DFT results

formula & case & method & remark & gallium-69 hyperfine parameter along the principal axis of weakest coupling [MHz] & ⁶⁹Ga A-tensor eigenvalue of intermediate magnitude [MHz] & ⁶⁹Ga A-tensor eigenvalue of largest magnitude [MHz] \\
\hline
α-gallium(III) nitride & B–Ga complex ($\mathrm{B_{Ga}}$–$\mathrm{Ga_{i}}$), charge 0, spin 1/2, about Cs symmetry, nucleus: Ga with 3 N at 1.93 to 1.95 Å and 1 B at 2.02 Å, 2.74 Å from the atom with the most spin & HSE06 & the isotropic part lacks core polarization & 834 & 835 & 1021 \\
monoclinic gallia & Si–Zn complex ($\mathrm{Si_{Ga}}$–$\mathrm{Zn_{Ga}}$), charge +1, spin 1/2, on the Ga site with 4 O at a mean 1.84 Å and the Ga site with 4 O at a mean 1.84 Å, about C1 symmetry, nucleus: Ga with 4 O at 1.81 to 1.91 Å, 1.91 Å from the atom with the most spin & HSE06 & the isotropic part lacks core polarization & -65.0 & -66.7 & -68.8 \\